First-principles data

DFT (PBEsol) run on (0 1 0) NbW2Mo3 surface (Amm2), film 6.8 angstroms in thickness finished: density of states within about 0.2 eV of the Fermi energy = 0.923 states/eV per atom
revTPSS run on diamond cubic Si (Fd-3m), (110) surface, 7.7 Å film, hydrogen-capped finished: electron affinity (EA) = 3.64 eV
DFT-LDA run on ZrTiCSe (R3m), Te substituting for Se, 1 in 7 (remark: doubtful: it includes the strain energy of another functional's geometry) finished: energy of substitution = 1.69 eV
r²SCAN+D3(BJ)-ATM run on MgTaNbO6 (P-421m), substitutional tungsten on the niobium site (WNb), 1/4 substitution finished: total spin moment m_s of the cell = 1 μ_B
DFT (PBE) run on PtCo2Si6 (Immm), (001) surface, 5.8 Å film (remark: doubtful) finished: density of states within about 0.2 eV of the Fermi energy = 0.427 states/eV per atom
DFT (PBEsol) run on (11-20) ordered InAs0.5Sb0.5 surface (P3m1), film 4.4 angstroms in thickness finished: electron affinity (EA) = 3.65 eV
r²SCAN+D3(BJ) run on NbW2S4Se2 (Cm), substitutional aluminum on the tungsten site (AlW) (next to 3 S and 3 Se), 25% Al substitution finished: density of states within about 0.4 eV of the Fermi energy = 0.325 states/eV per atom
PBE0@PBE run on alpha-quartz GeO2 (P3221), (0001) surface, 7.7 Å film finished: electron affinity (EA) = 4.93 eV